{"formula": "tetragonal BaCu2GaS4", "sg": "I-42m, tetragonal", "xc": "r2SCAN", "remark": "doubtful", "intrinsic resistivity at 300 K [μΩ cm]": 145}